PBE+D3(BJ) gives a two-dimensional structure of WMo3SeTe7 (Pm) (1 ML) a N(E) within ~0.2 eV of E_F of 0.286 states/eV per atom.